Computed values

HfSn4S6Se4 (P3m1), -1.5% biaxial strain in the (0001) plane by r²SCAN+D3(BJ)-ATM → cell volume per atom 23.8 A^3/atom
tetragonal Ba₂Sc₂P₂C (I4/mmm) by r2SCAN → cell volume per atom 24.0 A^3/atom
orthorhombic Sc-Zn-Cd-Sn compound Sc₄Zn₃CdSn₄ (Imm2) by N12 → cell volume per atom 19.8 A^3/atom
tetragonal titanium niobium nitride TiNbN₂ (I4₁/amd) by MS1 → electronic density of states near the Fermi level (within about 0.2 eV) 0.437 states/eV per atom
tetragonal Ba₂GaO₃Br (P4/nmm) by PBEsol+D3(BJ) → m_h* (harmonic average over directions) 1.628 m_e
rhombohedral Co-Pd-Sn compound Co₂PdSn₄ (R3̄m), +2.25% biaxial strain in the (0001) plane, other dimensions held by r2SCAN → calculated band-gap energy 0.00 eV
tetragonal Hf-Mn-Au compound HfMnAu₄ (P4/mmm) by PBEsol → net spin moment 0.66 Bohr magnetons per atom
trigonal NbSnS₂Se₂ (P3̄m1), +2.4% biaxial strain in the (0001) plane, other dimensions held by r²SCAN+D3(BJ) → electronic density of states near the Fermi level (within about 0.2 eV) 0.400 states/eV per atom, energy relative to the unstrained structure 13.24 meV per atom, mean in-plane normal stress in the tension-positive convention 3.751 GPa
tetragonal Zr-Co-Ni-Pd compound Zr₈Co₂NiPd (P422) by PET-OMat-S (machine-learned potential) → formation energy from the elements -0.32 eV/atom
orthorhombic PbCd₃SeTe₃ (Pmm2) by r²SCAN+rVV10 (remark: doubtful) → m_h* (harmonic average over directions) 0.905 m_e
orthorhombic Ba₂Sb₂O₇ (Imma) by DD-RSH-CAM → calculated direct band gap 4.871 eV
CuHg2AlS4 (I-42m) by r²SCANh+SOC → cell volume per atom 21.7 A^3/atom
orthorhombic Mg₂Zn₂S₃Te (Amm2), at 2 GPa by DD-r²SCANH → calculated band-gap energy 2.69 eV
monoclinic strontium aluminum oxide Sr₂Al₂O₅ (C2/m) by PBEsol → cell volume per atom 12.6 A^3/atom
tetragonal silver gallium scandium sulfide Ag₂GaScS₄ (I4̄) by PBEsol (remark: without LO-TO splitting) → maximum zone-center phonon frequency (no LO-TO splitting) 361 1/cm
orthorhombic Sc-Ir-Ag compound Sc₃Ir₂Ag (Cmmm) by LDA (remark: doubtful: it includes the strain energy of another functional's geometry) → formation energy from the elements -0.81 eV/atom